## MgTe (No. 166), nanosheet, 1-layer-thick film
TASK results
electron affinity: 1.76 eV

## Pt2PdZn4 (No. 139), point defect Li(Zn), site fraction 1/16
GGA-PBEsol results
density of states N(E) averaged over approximately EF ± 0.4 eV: 0.283 states/eV per atom

## Y2Ni3Cu (P63/mmc), (10-10) surface, 13.2 Å film
DFT-LDA results
work function Φ: 3.25 eV

## ScIn2N3 (No. 71), neutral point defect Sc(In), 30-site supercell
PBE0-1/3 results
calculated largest Eg near the Fermi energy: 3.425 eV
calculated energy gap between occupied and unoccupied states: 3.425 eV

## Hf2PdSi2 (Immm)
GGA-PBEsol results
lowest optical phonon frequency at Γ (imaginary shown as negative): 116.6 cm-1

## CaPd2Sn(100) slab (No. 33), 3.7 Å thin film
DFT-LDA results
density of states N(E) averaged over approximately EF ± 0.2 eV: 0.577 states/eV per atom

## NbGaF6 (Fm-3m), (001) surface, 9.0 Å film
GGA-PBEsol results
mean NN distance: 1.936 Å
height difference between the highest and lowest nuclei in the film: 7.563 Å
minimum interatomic distance: 1.859 Å

## La2GaAlSi4 (Amm2)
HSE12s results
density of states N(E) averaged over approximately EF ± 0.4 eV: 0.364 states/eV per atom

## Ba2Ag(110) slab (No. 139), 11.5 Å thin film
N12 results
work function Φ: 2.08 eV

## NbWMo14 (No. 123), neutral point defect H(i), supercell size: 32 atoms, reference: pure elements
WC results
remark: doubtful: it includes the strain energy of another functional's geometry
formation enthalpy: 0.30 eV

## ZrTiV4N2 (No. 74)
SG4 results
enthalpy of formation: -0.92 eV/atom

## TlSbSe2 (No. 1), point defect S(Se) (site 1 of 8), site fraction 1/16
r²SCAN results
calculated largest Eg near the Fermi energy: 0.936 eV
calculated energy gap between occupied and unoccupied states: 0.936 eV
experimental value: undoped TlSbSe2 (monoclinic, P21): band gap 0.82 eV (single crystal)

## ordered Zr0.75Ti0.25N(100) slab (No. 139), 4.5 Å thin film
r²SCAN results
remark: doubtful
density of states N(E) averaged over approximately EF ± 0.2 eV: 0.497 states/eV per atom

## ordered Zr0.5Ti0.5N (No. 99), point defect Sn(Ti) (site 2 of 4), 12.5% Sn substitution
r²SCAN results
lattice parameter along the a axis: 3.159 Å
lattice parameter c: 17.93 Å
mean dopant-site bond length (CN = 6): 2.272 Å
relative change in mean atomic volume: 2.340 %

## SrRu2GeAs(100) slab (No. 107), 8.5 Å thin film
DFT-LDA results
density of states N(E) averaged over approximately EF ± 0.2 eV: 0.831 states/eV per atom

## Rh2Ni5Al7 (P2/m), neutral Al vacancy (site 4 of 4), 28-atom cell
GGA-PBEsol results
density of states N(E) averaged over approximately EF ± 0.4 eV: 0.460 states/eV per atom

## Nb2TaMo2W4 (No. 12)
HISS results
calculated band-gap energy: 0.00 eV

## HfNb6MoN8 (No. 25), point defect Ta(Nb) (site 3 of 6), site fraction 1/12
HISS results
density of states N(E) averaged over approximately EF ± 0.4 eV: 0.128 states/eV per atom

## Pb3SSeTe (No. 12), point defect Cl(S), site fraction 1/6
optPBE-vdW results
remark: doubtful: it includes the strain energy of another functional's geometry
substitution energy E_sub: -0.41 eV

## In3Ga2Al2As7 (No. 1), neutral point defect Vac(Ga) (site 1 of 2), supercell size: 28 atoms, reference: pure elements
r2SCAN+D4 results
formation enthalpy: 3.88 eV

## TaCo2Al5 (No. 139)
DFT-LDA results
density of states N(E) averaged over approximately EF ± 0.4 eV: 0.331 states/eV per atom

## SrLaAu3 (No. 63)
PET-MAD-S 1.6 (machine-learned potential) results
enthalpy of formation: -0.83 eV/atom

## Au2Cu (No. 139)
HSEsol+SOC results
density of states N(E) averaged over approximately EF ± 0.2 eV: 0.255 states/eV per atom
mean Fermi velocity ⟨vF⟩: 11.86 10⁵ m/s

## In3NPSb (No. 8), neutral point defect Vac(Sb) (site 2 of 2), supercell size: 36 atoms, reference: pure elements
r²SCAN results
formation enthalpy: 0.73 eV